Q: What does r2SCAN give for CsCuF4 (#123)?
A: The index of refraction at 589 nm is 0.874, the index of refraction at 193 nm is 1.321 and the 193 nm extinction coefficient is 0.022.

Task: estimate the TM result for Ga2PbRb2Sn (#99).
Answer: index of refraction at 589 nm 3.061, index of refraction at 193 nm 0.379 and 193 nm extinction coefficient 1.454

Task: estimate the PBEsol result for CsCl-type NiTi (at 16 GPa) (remark: doubtful: two programs disagree under PBEsol).
Answer: index of refraction at 589 nm 2.129

Task: estimate the PBEsol result for TaMoN (P4/nmm) (+2% uniaxial strain along [001]).
Answer: index of refraction at 589 nm 3.392 and index of refraction at 193 nm 1.410

Task: estimate the revTPSS result for AsHf4SSi2 (#187) (remark: doubtful).
Answer: index of refraction at 589 nm 3.024 and 589 nm extinction coefficient 2.951

Task: estimate the r2SCAN+rVV10 result for PbSeSnTe (#129) (-0.75% biaxial strain in the (001) plane) (remark: doubtful).
Answer: index of refraction at 589 nm 4.449 and 589 nm extinction coefficient 3.211

Q: What does PBEsol give for Re6CoNi (P-6m2) (remark: doubtful: two programs disagree under PBEsol)?
A: The index of refraction at 589 nm is 3.371, the 589 nm extinction coefficient is 4.485 and the 193 nm extinction coefficient is 2.942.

Q: What does r2SCAN give for HgPb3Te4 (#123) (at 4 GPa) (remark: doubtful)?
A: The index of refraction at 589 nm is 4.628 and the 589 nm extinction coefficient is 4.071.

Experimentally, GeSe (Pnma) has a refractive index of 4.25 (at 589 nm).
Task: estimate the r2SCAN+rVV10 result for germanium(II) selenide (#139) (remark: doubtful).
Answer: index of refraction at 589 nm 5.874

Task: estimate the r2SCAN result for IrRh2Pt12 (I4/m) (at 20 GPa) (remark: doubtful).
Answer: index of refraction at 589 nm 2.102

Task: estimate the PBEsol result for Nb3Ta5 (P4/mmm) (remark: doubtful: two programs disagree under PBEsol).
Answer: index of refraction at 589 nm 2.702 and 589 nm extinction coefficient 2.571

Q: What does PBEsol give for Fe3Ga2Re3 (#47)?
A: The index of refraction at 589 nm is 3.686 and the index of refraction at 193 nm is 1.704.

Task: estimate the r2SCAN result for TiNbAl6 (Cmme) (at 8 GPa) (remark: doubtful).
Answer: index of refraction at 589 nm 4.609

Q: What does r2SCAN give for Cu10AlPt (P-62m) (on the lattice of Cu10AlIn) (remark: doubtful)?
A: The index of refraction at 589 nm is 1.719.

Q: What does PBEsol give for Mo3Nb5 (#123) (remark: doubtful: two programs disagree under PBEsol)?
A: The index of refraction at 589 nm is 3.311 and the 589 nm extinction coefficient is 3.632.

Q: What does r2SCAN give for Ti3FeRh2 (P4/mmm) (remark: doubtful: two programs disagree under PBEsol)?
A: The index of refraction at 589 nm is 3.860 and the 193 nm extinction coefficient is 2.567.

Q: What does r2SCAN give for B3InNP3 (#6) (at 6 GPa) (remark: doubtful)?
A: The index of refraction at 589 nm is 2.978 and the 589 nm extinction coefficient is 1.470.

Q: What does r2SCAN give for Ge2PbSi5 (#25) (at 4 GPa) (remark: doubtful: the k-mesh, or the interpolation on it, may be too coarse)?
A: The index of refraction at 589 nm is 4.677.

Q: What does SCAN+rVV10 give for NiPt3Si8 (#221) (remark: doubtful)?
A: The index of refraction at 589 nm is 3.598 and the 589 nm extinction coefficient is 1.612.

Task: estimate the TASK result for As3Ga6P2Sb (#8) (+3% uniaxial strain along [001]) (remark: doubtful).
Answer: index of refraction at 589 nm 4.053 and 589 nm extinction coefficient 0.710

Q: What does PBEsol give for TiTa4W5 (P4/mmm) (remark: doubtful: two programs disagree under PBEsol)?
A: The index of refraction at 589 nm is 2.908, the 589 nm extinction coefficient is 2.980 and the 193 nm extinction coefficient is 3.344.

Task: estimate the r2SCAN+rVV10 result for C5GePb5Sn (#25) (remark: doubtful).
Answer: index of refraction at 589 nm 3.308

Task: estimate the r2SCAN result for Al2As3In4Sb3 (#115) (+2.4% biaxial strain in the (001) plane) (remark: doubtful).
Answer: index of refraction at 589 nm 3.869 and 589 nm extinction coefficient 1.010

Q: What does r2SCAN give for ε-tungsten hemicarbide?
A: The index of refraction at 589 nm is 3.359 and the index of refraction at 193 nm is 2.212.

Task: estimate the AK13 result for ordered SrMgSi0.5Ge0.5 (#26) (remark: doubtful).
Answer: index of refraction at 589 nm 4.816

Q: What does OFR2 give for Hf2PtS6 (#148) (at 2 GPa) (remark: doubtful)?
A: The index of refraction at 589 nm is 3.550 and the 589 nm extinction coefficient is 1.310.

Task: estimate the r2SCAN result for InB2 (P6/mmm) (remark: doubtful).
Answer: index of refraction at 589 nm 0.396

Task: estimate the PBEsol result for Ti2Rh2ZnCu (C2/m) (remark: doubtful: two programs disagree under PBEsol).
Answer: index of refraction at 589 nm 3.465

Q: What does r2SCAN give for Au4CoCu5 (#156) (remark: doubtful: two programs disagree under PBEsol)?
A: The index of refraction at 589 nm is 1.583 and the index of refraction at 193 nm is 1.189.

Q: What does PBEsol give for IrMo (#51) (remark: doubtful: two programs disagree under PBEsol)?
A: The index of refraction at 589 nm is 4.178, the 589 nm extinction coefficient is 3.982 and the 193 nm extinction coefficient is 2.526.

Q: What does PBEsol give for Co4AuSn5 (P4/mmm) (remark: doubtful: two programs disagree under PBEsol)?
A: The index of refraction at 589 nm is 2.721, the 589 nm extinction coefficient is 3.241 and the 193 nm extinction coefficient is 2.711.

Task: estimate the r2SCAN result for SrTl2P2 (P63/mmc) (remark: doubtful: two programs disagree under PBEsol).
Answer: index of refraction at 589 nm 4.016